With hybrid DFT (HSE06), we obtain for W on the Hf site in polar orthorhombic hafnium oxide (Pca21) (ground-state configuration in each charge state) (remark: it may have changed its form; not checked against measurements) an E_form(ε_biax = +2%) − E_form(ε_biax = 0), (001) plane, q = +2, EF = EV of -75 meV.